First-principles data

r²SCAN+rVV10 shifted to the HSE06 gap run on orthorhombic CsRbSe (space group Pnma, orthorhombic) finished: refractive index at long wavelengths = 1.95, electronic permittivity = 3.81, refractive index at 589 nm = 2.05, birefringence at long wavelengths = 0.020, birefringence at 589 nm = 0.027, Abbe number = 12
r2SCAN run on tetragonal NbPd12Ga3 (space group P4/mmm, tetragonal) finished: interband ε2 (3 eV) = 18, interband ε2 (5 eV) = 6.2
r²SCAN+U run on monoclinic Na2SrUBr8 (space group P2/m, monoclinic) finished: calculated least direct gap = 1.73 eV, calculated band gap with spin-orbit coupling = 1.58 eV
r²SCAN+rVV10 shifted to the HSE06 gap run on C6H15NO4 (space group C2) finished: onset of direct absorption at 1 per μm = 6.56 eV, calculated onset above band gap = 0.17 eV, onset of direct absorption at 10 per μm = 7.74 eV, direct absorption at 589 nm = 0.00 per μm, efficiency of an ideal solar cell 0.5 μm thick by direct absorption = 0.0 %
r²SCAN+rVV10 run on BaTeSe3 (space group Pnma) finished: mean Bader basin volume (Ba) = 28.7 Å³, mean Bader basin volume (Te) = 24.5 Å³, mean Bader basin volume (Se) = 34.3 Å³
r²SCAN+rVV10 run on hexagonal Sr6PdBi2 (space group P-62m, hexagonal) finished: states at Fermi level with spin-orbit coupling = 0.37 per eV per atom
r²SCAN+rVV10 shifted to the HSE06 gap run on tetragonal Pb(AsF6)2 (space group P-4m2, tetragonal) finished: onset of direct absorption at 1 per μm = 7.92 eV, calculated onset above band gap = 0.60 eV, onset of direct absorption at 10 per μm = 7.97 eV, direct absorption at 589 nm = 0.00 per μm, efficiency of an ideal solar cell 0.5 μm thick by direct absorption = 0.0 %
r2SCAN run on La3PdAg (space group P-1) finished: elastic constant (C44) = 12.8 GPa, elastic constant (C55) = 7.9 GPa, elastic constant (C66) = 11.9 GPa, elastic constant (C14) = 2.6 GPa, elastic constant (C15) = -0.9 GPa, elastic constant (C16) = 1.8 GPa
r²SCAN+rVV10 run on tetragonal PrAuSb2 (space group P4/nmm, tetragonal) finished: elastic constant (C11) = 129 GPa, elastic constant (C12) = 55.9 GPa, elastic constant (C13) = 58.9 GPa, elastic constant (C33) = 97.7 GPa, elastic constant (C44) = 32.0 GPa, elastic constant (C66) = 47.6 GPa
r²SCAN shifted to the HSE06 gap run on tetragonal Hf(P2S6)2 (space group I41/a, tetragonal) finished: refractive index at 589 nm (across c) = 2.43, refractive index at 589 nm (along c) = 2.73
r²SCAN+rVV10 run on hexagonal Lu6MoSb2 (space group P-62m, hexagonal) finished: shear modulus = 43.9 GPa, Young's modulus = 110 GPa, Poisson ratio = 0.25, density = 10.1 g/cm³, hydrostatic bulk modulus = 71.5 GPa, universal anisotropy index = 0.35
r2SCAN run on tetragonal Ag4SbSe5 (space group I4/m, tetragonal) finished: interband ε2 (0.5 eV) = 94, interband ε2 (0.75 eV) = 43, interband ε2 (1 eV) = 17, interband ε2 (1.25 eV) = 9.8, interband ε2 (1.5 eV) = 9.5, interband ε2 (2 eV) = 6.7
r2SCAN run on tetragonal Ti2Pt2Cu2InAl (space group P-4m2, tetragonal) finished: electrons per atom (filled shells, In 5s) = 1.2, band centre from the Fermi level (filled shells, In 5s) = -6.85 eV, electrons per atom (filled shells, In 5p) = 2.7, band centre from the Fermi level (filled shells, In 5p) = -3.57 eV, electrons per atom (filled shells, Al 3p) = 2.7, band centre from the Fermi level (filled shells, Al 3p) = -3.80 eV
r²SCAN+rVV10 run on monoclinic Rb3Al2As3 (space group P21/m, monoclinic) finished: volume = 29.0 Å³/atom
r2SCAN run on orthorhombic Zr4NiCu (space group Cmmm, orthorhombic) finished: states at the Fermi level = 0.56 per eV per atom
r2SCAN run on DyCu4In (space group F-43m) finished: field gradient Vzz (Dy) = 0.00 ×10²¹ V/m², field gradient Vzz (Cu) = -5.54 ×10²¹ V/m², field gradient's asymmetry (Cu) = 0.00, quadrupole coupling size (Cu) = 29.5 MHz, highest NQR line (Cu) = 14.7 MHz, field gradient Vzz (In) = 0.00 ×10²¹ V/m²
r²SCAN+U run on BaNiCo2F8 (space group P-1) finished: hole mass (at 6° from [110]) = 23 m_e
r2SCAN run on LaPtIn (space group P-62m) finished: unscreened plasma energy of free electrons = 3.31 eV, least unscreened plasma energy over polarisations = 2.88 eV, lowest plasmon = 12.32 eV, plasmonic quality −ε1/ε2 at 633 nm = 0.06, sunlight absorbed by an opaque piece = 45 %, daylight through a 10 nm film = 28 %
r2SCAN run on tetragonal Mg2In8Al (space group P4/mmm, tetragonal) finished: volume = 24.5 Å³/atom
r²SCAN shifted to the HSE06 gap run on K2SeBr2F4 (space group I4/mmm) finished: calculated onset above band gap = 0.03 eV, onset of direct absorption at 10 per μm = 2.64 eV, direct absorption at 589 nm = 0.00 per μm, efficiency of an ideal solar cell 0.5 μm thick by direct absorption = 9.8 %
r²SCAN+rVV10 run on monoclinic SrBeI4 (space group P21/m, monoclinic) finished: mean Bader basin volume (Sr) = 20.7 Å³, mean Bader basin volume (Be) = 2.7 Å³, mean Bader basin volume (I) = 50.8 Å³
r2SCAN run on tetragonal YPtIn5 (space group P4/mmm, tetragonal) (remark: metallic, and in good metals electrons carry most of the heat) finished: bulk over shear modulus = 2.61, longitudinal sound speed = 3.63 km/s, transverse sound speed = 1.83 km/s, mean sound speed = 2.05 km/s, Debye temperature = 214 K, minimum lattice thermal conductivity = 0.50 W/(m K)
r²SCAN+rVV10 run on monoclinic RhBi3Te (space group P21/m, monoclinic) finished: calculated band gap = 0.00 eV
HSE06 run on Na2MgO2 (space group P21/c) finished: calculated band gap = 3.91 eV